We ran Boltzmann equation in the hybrid HSE06 on GdO$_9$Ta$_3$ in No. 11 (remark: without scattering by spins) and found that its κ$_L$,max/κ$_L$,min (HSE06, 300 K) is 2, its phonon thermal conductivity κ$_{ph}$ at 300 K in the direction of poorest heat conduction, calculated with HSE06 is 3.37 W m⁻¹ K⁻¹ and its orientationally averaged κ$_{ph}$ at T = 300 K from the BTE with HSE06 force constants is 4.66 W m⁻¹ K⁻¹.